DFT results

[r2SCAN with spin-orbit coupling] rhombohedral Sn2SrP2 (space group R-3m, No. 166): inversion energy by r2SCAN (negative if inverted) = 0.11 eV
[r2SCAN with spin-orbit coupling] cubic actinium mononitride (space group Fm-3m, No. 225): inversion energy by r2SCAN (negative if inverted) = -0.24 eV
[r2SCAN with spin-orbit coupling] rhombohedral Tl3Au3P2 (space group R-3m, No. 166): inversion energy by r2SCAN (negative if inverted) = -0.40 eV
[r2SCAN with spin-orbit coupling] tetragonal CdBaSb2 (space group I4/mmm, No. 139): inversion energy by r2SCAN (negative if inverted) = 0.35 eV
[r2SCAN with spin-orbit coupling] tetragonal thallium monoselenide: inversion energy by r2SCAN (negative if inverted) = 1.33 eV
[r2SCAN with spin-orbit coupling] chalcopyrite InAuTe2: inversion energy by r2SCAN (negative if inverted) = -0.51 eV
[r2SCAN with spin-orbit coupling] tetragonal HgLi2GeTe4 (space group I-42m, No. 121): inversion energy by r2SCAN (negative if inverted) = 0.04 eV
[r2SCAN with spin-orbit coupling] LiBa2LaPb2 (space group P-4m2): inversion energy by r2SCAN (negative if inverted) = -0.14 eV
[r2SCAN with spin-orbit coupling] trigonal Ag3O (space group P-31m, No. 162): inversion energy by r2SCAN (negative if inverted) = 0.14 eV
[r2SCAN with spin-orbit coupling] tetragonal SbC2H2I3 (space group P4/mmm, No. 123): inversion energy by r2SCAN (negative if inverted) = -1.09 eV
[r2SCAN with spin-orbit coupling] Sb2PoSe2 (space group R-3m): inversion energy by r2SCAN (negative if inverted) = -0.15 eV
[r2SCAN with spin-orbit coupling] tetragonal ZnTl2GeTe4 (space group I-42m, No. 121): inversion energy by r2SCAN (negative if inverted) = 1.05 eV